CsLiCdSe2 [I-4m2, tetragonal] was studied in RS-DDH, where its calculated minimum direct band gap equals 2.920 eV.
CaPbTe2 [R-3m] was studied in GLLB-SC, where its harmonic average of the effective mass of holes over crystal directions equals 0.345 m0.
cesium tin bromide [I4/mcm, tetragonal] was studied in MACE-MPA-0 (machine-learned potential), where its cell volume per atom equals 41 A^3/atom.
Cs2NaCdF6 [Fm-3m, cubic] ((001) biaxial strain, ε_∥ = +3.6%, ε_⊥ = 0) was studied in r2SCAN meta-GGA, where its lowest Γ-point phonon frequency excluding acoustic modes (imaginary reported as negative) equals 61.62 cm⁻¹.
Within HSE06 hybrid DFT, Sc2InAlN4 [R-3m, rhombohedral] (uniaxially strained by +1% along [0001]) is found to have a calculated energy gap of 2.6 eV.
Within HSE06 hybrid DFT, Ca4CoCuAg2N2 [I4/mmm, tetragonal] (remark: without LO-TO splitting) is found to have an ω_max(Γ) of 690 cm⁻¹.
KNa2Bi [Fm-3m, cubic] (in the unit cell of KNa2Sb) was studied in PET-OMat-S (machine-learned potential), where its G_VRH equals 12.26 GPa, its Hill-averaged Young's modulus equals 30.66 GPa, its elastic constant C11 equals 30.96 GPa, its elastic constant C12 equals 15.22 GPa, its elastic constant C44 equals 16.51 GPa and its Hill-averaged Poisson ratio equals 0.250.
HfSc3Co2 [Fmm2] was studied in SevenNet-0 (machine-learned potential), where its lowest Γ-point phonon frequency excluding acoustic modes (imaginary reported as negative) equals 65.62 cm⁻¹.
CaIn2TiO6 [R3, rhombohedral] was studied in rev-vdW-DF2, where its effective mass of electrons equals 0.44 m0.
Within r²SCAN+D3(BJ), Rb2CdO2 [Ibam, orthorhombic] is found to have a formation enthalpy of -1.3 eV atom⁻¹.
RuNi2Cu [P-6m2, hexagonal] was studied in r2SCAN meta-GGA, where its intrinsic resistivity at 300 K equals 10 uOhm cm.
CaPdF6 [Fm-3m] was studied in DD-RSH-CAM, where its calculated minimum direct band gap equals 8.961 eV.
Within LAK, NbNi3 [Pm-3n, cubic] is found to have a density of states within about 0.2 eV of the Fermi energy of 0.907 states/eV per atom.
Pb3HgTe4 [R3m, rhombohedral] (in the unit cell of Cd3HgTe4) was studied in DFT (PBEsol) (remark: doubtful), where its density of states within about 0.2 eV of the Fermi energy equals 0.303 states/eV per atom.
MgNa2SnS4 [I-4] was studied in PET-OMat-S (machine-learned potential), where its elastic constant C44 equals 16.03 GPa, its frequency of the highest optical mode at Γ in the computed cell equals 339.3 cm⁻¹, its Hill-averaged Poisson ratio equals 0.355, its polycrystalline longitudinal sound velocity equals 4.063 km s⁻¹, its aggregate shear-wave velocity V_S equals 1.927 km s⁻¹ and its Debye temperature from elastic constants equals 216.0 K.
Within HSE06 hybrid DFT, InY2Ag [P4/mmm, tetragonal] is found to have an elastic constant C13 of 51.94 GPa, an elastic constant C33 of 99.09 GPa, an elastic constant C44 of 45.64 GPa, a Hill-averaged Poisson ratio of 0.274, a polycrystalline longitudinal sound velocity of 4.118 km s⁻¹ and an aggregate shear-wave velocity V_S of 2.299 km s⁻¹.
Within PET-MAD-S 1.6 (machine-learned potential), PbGe4SeTe4 [I4/mmm] is found to have a formation enthalpy of -0.1 eV atom⁻¹.
Within PET-OMat-S+D3(BJ) (machine-learned potential), NaLi2Ag3C6 [R32, rhombohedral] is found to have a formation enthalpy of 0.4 eV atom⁻¹.
Within r2SCAN meta-GGA, CdBeSeTe [Pmm2, orthorhombic] is found to have a calculated minimum direct band gap of 1.469 eV.
Within WC, Mg2PtO4 [Cmmm, orthorhombic] is found to have a calculated minimum direct band gap of 1.986 eV.
SnSiO4 [P2/c, monoclinic] was studied in DFT (PBEsol), where its static refractive index n(0) averaged over directions equals 2.039.
SrAgZnGa [R3m, rhombohedral] was studied in r2SCAN meta-GGA, where its cell volume per atom equals 24 A^3/atom.
HfNi2Si2 [I4/mmm] was studied in PBEsol+SOC, where its density of states within about 0.2 eV of the Fermi energy equals 0.532 states/eV per atom.
Within HISS, Ti3W2 [R-3m] is found to have a cell volume per atom of 16 A^3/atom.
Mo2RuRh3Si2 [I4mm, tetragonal] (ε = -2.4% along [110], all other strain components zero) was studied in LAK, where its calculated energy gap equals 0.0 eV.
Within r2SCAN meta-GGA, Ru3Cu2Ag [P3m1, trigonal] is found to have a density of states within about 0.2 eV of the Fermi energy of 0.858 states/eV per atom, a spin polarization near E_F of -5.18 %, a largest atomic spin magnetic moment of 1.090 μB, a free-carrier plasma energy averaged over all directions of 6.192 eV, an ab-plane unscreened plasma frequency of 6.871 eV and a Drude ħω_p (c-axis component) of 4.538 eV.
Within optB88-vdW, CsAgPbF6 [P312, trigonal] (remark: doubtful: it relaxed to a cell whose proportions differ from the given one's by over 8%) is found to have a formation enthalpy of -2.1 eV atom⁻¹.
Within OFR2, AlPS4 [I-4] (+1% biaxial strain in the (001) plane) is found to have an E_strained − E_unstrained of 0.186 meV per atom and a direction-averaged in-plane stress σ_ip (positive for tension) of 0.214 GPa.
YAlF6 [Fm-3m, cubic] was studied in MS-B86bl, where its cell volume per atom equals 16 A^3/atom.
Within PBEsol+U, lead metaantimonate [C2/m, monoclinic] is found to have an effective mass of electrons of 0.51 m0.
ZrTiTa2Mo6 [Amm2, orthorhombic] ((001) biaxial strain, ε = -0.5%) was studied in OFR2, where its density of states within about 0.2 eV of the Fermi energy equals 0.863 states/eV per atom.
Within BEEF-vdW, Sr2AuO2Br [R-3m] (remark: doubtful) is found to have a harmonic average of the effective mass of holes over crystal directions of 6.862 m0.